DFT results

Q: What does DFT (PBEsol) give for a nanosheet of H2CoO2 (++− spin pattern)?
A: The thickness d from the bottommost to the topmost atom is 4.089 angstrom.